First-principles data

Calculations on Pb$_{7}$S$_{5}$SeTe in Imm2 with BLYP (remark: doubtful: it includes the strain energy of another functional's geometry) yield a ΔE$_{f}$ of -0.5 eV/atom.
With PET-OMat-S (machine-learned potential), we obtain for YCu4Al2 in I4/mmm a ΔE$_{f}$ of -0.3 eV/atom.
Calculations on Ru$_{2}$Co$_{8}$In$_{5}$Ga intermetallic in I4/mmm with r²SCAN (remark: doubtful: it includes the strain energy of another functional's geometry) yield a ΔE$_{f}$ of 0.1 eV/atom.
With HSE, we obtain for VTaC2 in C2/m (remark: doubtful: it includes the strain energy of another functional's geometry) a ΔE$_{f}$ of -0.6 eV/atom.